First-principles data

Within HSE06, Ga$_2$AsSeCl (Pmn2$_1$) is found to have a theoretical electronic band gap of 2.15 eV.

Within r²SCAN+rVV10, SrCrMoS$_4$ (Pm) is found to have a largest principal effective mass of holes of 1.56 m_e, a splitting between the top two valence bands at the VBM of 0.71 eV, a minimum interband spacing to the next-higher band over near-edge electron states of 0.10 eV and a minimum VB1–VB2 splitting over states near the VBM of 0.55 eV.